First-principles data

compound	space group	system	method	remark	result
SrMg5S6	C2/m	-	GGA-PBEsol	-	electron effective mass 0.45 electron masses
CdCu<sub>2</sub>GeS<sub>2</sub>Se<sub>2</sub>	Fmm2	-	mBJ	-	hole mass (harmonic mean over directions) 0.547 m_e; median energy of the optical transitions 4.746 eV
Si2CN4	Pc	-	HSE	-	calculated widest gap near the Fermi level 5.783 eV; calculated gap between filled and empty levels 5.783 eV
zirconium titanate (ZrTiO<sub>4</sub>)	P2<sub>1</sub>	(001) face, 5.1 Å film	SCAN	-	electron affinity 1.77 eV
Al<sub>5</sub>Cr<sub>2</sub>Hf	C2/m	-	GGA-PBEsol	-	density of states within about 0.4 eV of the Fermi level 0.619 states/eV per atom
Ni<sub>2</sub>PtZr<sub>2</sub>	P4/mbm	(100) face, 6.9 Å film	HSE	-	density of states within about 0.2 eV of the Fermi level 0.516 states/eV per atom
MgPt<sub>8</sub>	I4/mmm	-	PET-OMAD-S (machine-learned potential)	-	shear modulus (Hill average) 79.18 GPa; Young's modulus (Hill average) 214.1 GPa; elastic constant C11 363.5 GPa; elastic constant C12 158.7 GPa; elastic constant C13 204.2 GPa; elastic constant C33 308.8 GPa
Sr2Ag	Pnma	(100) surface, 8.8 Å film	rev-vdW-DF2	-	work function 2.71 eV
Hf<sub>3</sub>O<sub>12</sub>Pb<sub>4</sub>Ti	Pm	Sb substituting for Pb (site 3 of 3), 1 in 8	PBEsol+DMFT	-	largest lasting moment of a d shell in the paramagnet 0.950 μB; largest instantaneous moment of a d shell 1.353 μB
Pb<sub>6</sub>SrY	Fm-3m	Ga substituting for Pb, 1 in 24	MS1	-	density of states within about 0.4 eV of the Fermi level 0.416 states/eV per atom
RhCoNiAl3	P4mm	-	GGA-PBEsol	-	volume 12.1 Å³ per atom
GaSc<sub>3</sub>	Pm-3m	neutral C at an interstitial site, 32-atom cell, Sc-rich	GAM	doubtful: it includes the strain energy of another functional's geometry	formation energy -0.49 eV